DFT results

Within r2SCAN+rVV10, a C atom (bonded to 2 O, and to O and Hf of the surface) of intact adsorbed CO2 on bare monoclinic HfO2(001) (coverage 0.95 per nm²) (remark: the surface is metastable, as it has a lower form) is found to have a shortest C–O bond of 1.25 Å, a C-O bond length (max) of 1.31 Å, a d(C–O_surf) of 1.30 Å, a d(C–Hf_surf) of 2.65 Å and a Δz above the uppermost heavy atom of the adsorbate-free surface of 0.3 Å.